Computed values

With HSE06, we obtain for interstitial C in cubic gallium(III) arsenide (charge q = 0, electron spin 1, symmetry ≈ Cs) a net unpaired spin on all arsenic atoms combined of 0.96 electrons, a net unpaired spin on all carbon atoms combined of 0.79 electrons and a net unpaired spin on all gallium atoms combined of 0.24 electrons. With HSE06, we obtain for the As-vacancy pair (As_Si–V_Si) in α-quartz silicon dioxide (charge state 0, total spin 1/2, approximate point group C1) a net unpaired spin on all arsenic atoms combined of 0.00 electrons, a net unpaired spin on all oxygen atoms combined of 0.99 electrons and a net unpaired spin on all silicon atoms combined of 0.01 electrons.